1. SrYCuTeSe2 in Cmcm: r2SCAN+rVV10 principal component of the electric field gradient at the strontium site -3.05 ×10²¹ V/m², ηQ(Sr) 0.42, Sr quadrupolar coupling magnitude 22.5 MHz, highest-frequency Sr NQR line 3.70 MHz, principal component of the electric field gradient at the yttrium site 1.84 ×10²¹ V/m², ηQ(Y) 0.68
2. Cr2GaC in R-3m: r²SCAN mean imaginary dielectric constant ε₂ due to interband transitions at wavelengths of 800 to 2500 nm 34
3. Y3TaPd12 in P4/mmm: r²SCAN interband ε2 at 0.5 eV 17, interband ε2 at 0.75 eV 9.8, interband ε2 at 1 eV 11, interband ε2 at 1.25 eV 12, interband ε2 at 1.5 eV 17, interband ε2 at 2 eV 31
4. Zr3Cu6Ga5 in Immm: r²SCAN interband ε2 at 3 eV 12, interband ε2 at 5 eV 12
5. HfCrCo in Imma: r²SCAN ⟨q_Bader⟩(Hf) 1.31 e, ⟨q_Bader⟩(Cr) -0.13 e, ⟨q_Bader⟩(Co) -1.18 e
6. HfPt5Sb in P4/mmm: r²SCAN bulk resistivity times mean free path along the axis where the product is largest 22.1 ×10⁻¹⁶ Ω m²
7. EuZnPH in P63mc: r²SCAN ⟨V_Bader⟩(Eu) 19.8 Å3, ⟨V_Bader⟩(Zn) 14.8 Å3, ⟨V_Bader⟩(P) 26.7 Å3, ⟨V_Bader⟩(H) 8.6 Å3
8. K3La2NpS6 in C2/m: HSE calculated band-gap energy 2.1 eV
9. C15H12Br2O in Cc: r2SCAN+rVV10 formation energy from the elements -0.1 eV per atom
10. La3Ru2Ge7 in Cmmm: r²SCAN reflectance at 450 nm 49 %, reflectance at 550 nm 52 %, reflectance at 633 nm 51 %, reflectance at 650 nm 52 %
11. La8Sc2In in C2/m: r²SCAN stiffness coefficient c46 -0.4 GPa
12. NaLaIn2Br6 in R3: r2SCAN+rVV10 shifted to the HSE06 gap static index of refraction (electronic only) 1.97, high-frequency dielectric constant ε∞ 3.87, optical constant n at 589 nm 2.04, long-wavelength Δn 0.032, 589 nm birefringence 0.036, constringence 17
13. Ag8Zn in I4/mmm: r²SCAN Drude plasma energy ħΩ_p 8.09 eV, √⟨v_F²⟩ 12.7 ×10⁵ m/s, resistivity–mean free path product (ρλ) 9.89 ×10⁻¹⁶ Ω m², plasma frequency along the direction where it is lowest 7.98 eV, maximum plasma energy ħω_p 8.31 eV, ρλ along the most favorable axis 9.35 ×10⁻¹⁶ Ω m²
14. Y6IrSe5 in C2/m: r²SCAN modulus of elasticity in shear 41.4 GPa, E 102 GPa, Poisson ratio 0.24, ρ 6.27 g/cm^3, bulk modulus (K) 64.4 GPa, universal anisotropy index A^U 0.29
15. ScMgNb in P4/nmm: r²SCAN Mg quadrupolar coupling magnitude 1.58 MHz, highest-frequency Mg NQR line 0.473 MHz, principal component of the electric field gradient at the niobium site 8.89 ×10²¹ V/m², ηQ(Nb) 0.00, Nb quadrupolar coupling magnitude 68.8 MHz, highest-frequency Nb NQR line 11.5 MHz
16. sarcopside-type Co3(PO4)2 in P21/c: r2SCAN+U stiffness coefficient c44 62.7 GPa, stiffness coefficient c55 43.7 GPa, stiffness coefficient c66 43.4 GPa, stiffness coefficient c15 -22.5 GPa, stiffness coefficient c25 -16.2 GPa, stiffness coefficient c35 -13.4 GPa
17. Cs2PaI2Br4 in C2/m: r2SCAN+rVV10 density of states effective mass for electrons 7.1 m₀, CB effective density of states at room temperature 4.7e+20 cm⁻³, gap to the next-higher conduction band in the same spin channel 0.00 eV, energy distance to the bottom of the conduction band of opposite spin 0.49 eV, density-of-states mass md* for holes 19 m₀, Nv at room temperature 2e+21 cm⁻³
18. Sr4GeBr4 in C2/m: r2SCAN + spin-orbit coupling hole-band spin splitting 0.00 meV, linear-in-k valence-band spin-splitting parameter 0.00 eV Å, spin-splitting energy ΔE (CB) 0.00 meV, k-linear conduction-band spin-splitting coefficient 0.00 eV Å
19. Nb5GaSn2 in I4/mcm: r²SCAN bulk resistivity times mean free path along the axis where the product is largest 27.4 ×10⁻¹⁶ Ω m²
20. Rh4PdPt2 in R-3m: r²SCAN PDOS(EF) of rhodium 4d orbitals per eV per atom of Rh 1.59, PDOS(EF) of palladium 4d orbitals per eV per atom of Pd 1.01, PDOS(EF) of platinum 5d orbitals per eV per atom of Pt 1.21
21. CsGaH2 in Pnma: r²SCAN calculated band-gap energy 1.6 eV
22. CoRuF6 in P1: r2SCAN+U splitting between the top valence band and the next same-spin band 0.53 eV
23. Th3CmO8 in R-3m: r²SCAN Cm-site μ_spin magnitude (incl. SO coupling) 5.67 μ_B, total spin moment (SOC included) 5.82 μB per formula unit
24. Sn2Bi in Fmmm: r2SCAN+rVV10 formation energy from the elements 0.1 eV per atom